compound	system	method	remark	result
α-GaN	Li_i, q = +1, without phonon-carrier scattering, orientational average	PBEsol (partly with r2SCAN force constants) + T-matrix and Boltzmann transport	the same calculation in r2SCAN missed its lab check on dopants that give free carriers; the defect's scattering is probably a little low	defect concentration for a 10% reduction in lattice thermal conductivity at 300 K 1.5e+19 per cm³; defect concentration for a 50% reduction in lattice thermal conductivity at 300 K 3.4e+20 per cm³
α-Al2O3	vanadium dopant on an aluminum site, q = -1, 3 unpaired e⁻, directional avg., excl. free-carrier scattering	PBEsol (partly with r2SCAN force constants) + T-matrix and Boltzmann transport	the same calculation in r2SCAN missed its lab check on dopants that give free carriers; the defect's scattering is probably a little low; leaves out scattering by the defect's spin or reorientation	defect concentration for a 10% reduction in lattice thermal conductivity at 300 K 7.7e+19 per cm³